Calculated properties

Ge (P43212), Re substituting for Ge (site 1 of 2), 1 in 48
functional: LDA
remark: doubtful: it includes the strain energy of another functional's geometry
substitutional energy: 3.4 eV

Cd6S2Se3Te (No. 8), substitutional P on the Se site (P(Se)) (site 2 of 3), 1 in 9
functional: HSE
remark: doubtful: it includes the strain energy of another functional's geometry
substitutional energy: 2.6 eV

BaZn2Sb2 (I4/mmm), S substituting for Sb, 1 in 10
functional: GGA-PBEsol
substitutional energy: -0.8 eV

V4AgTe8 (I-4m2), S substituting for Te (4-fold site), 1 in 16
functional: PET-OMat-S (machine-learned potential)
substitutional energy: -0.3 eV